Calculated properties

[r2SCAN] Zr6C3O2 (space group C2/m): mean Bader basin volume V_Bader of Zr = 14.2 Å^3, mean Bader basin volume V_Bader of C = 14.4 Å^3, mean Bader basin volume V_Bader of O = 11.7 Å^3
[r2SCAN] ZnIr2Se4 (space group Fd-3m): mean Bader basin volume V_Bader of Zn = 16.5 Å^3, mean Bader basin volume V_Bader of Ir = 17.3 Å^3, mean Bader basin volume V_Bader of Se = 23.4 Å^3
[r²SCAN+rVV10] K3PuP2S8 (space group P21/c): mean Bader basin volume V_Bader of K = 21.8 Å^3, mean Bader basin volume V_Bader of Pu = 20.1 Å^3, mean Bader basin volume V_Bader of P = 9.7 Å^3, mean Bader basin volume V_Bader of S = 31.1 Å^3
[r2SCAN] Ni2GaGe3 (space group C2221): mean Bader basin volume V_Bader of Ni = 12.4 Å^3, mean Bader basin volume V_Bader of Ga = 13.8 Å^3, mean Bader basin volume V_Bader of Ge = 16.1 Å^3
[r2SCAN] Ca8Pd2Au (space group Cm): mean Bader basin volume V_Bader of Ca = 21.4 Å^3, mean Bader basin volume V_Bader of Pd = 58.4 Å^3, mean Bader basin volume V_Bader of Au = 58.1 Å^3
[r²SCAN+rVV10] CsLiBaI4 (space group P21/m): mean Bader basin volume V_Bader of Cs = 41.5 Å^3, mean Bader basin volume V_Bader of Li = 3.8 Å^3, mean Bader basin volume V_Bader of Ba = 29.5 Å^3, mean Bader basin volume V_Bader of I = 55.7 Å^3
[r2SCAN] NiRuSb6 (space group C2/m): mean Bader basin volume V_Bader of Ni = 14.5 Å^3, mean Bader basin volume V_Bader of Ru = 19.4 Å^3, mean Bader basin volume V_Bader of Sb = 26.9 Å^3
[r²SCAN+rVV10] C16H16CaO5S (space group Cmc21): mean Bader basin volume V_Bader of Ca = 11.7 Å^3, mean Bader basin volume V_Bader of H = 6.3 Å^3, mean Bader basin volume V_Bader of C = 10.7 Å^3, mean Bader basin volume V_Bader of O = 16.5 Å^3, mean Bader basin volume V_Bader of S = 16.4 Å^3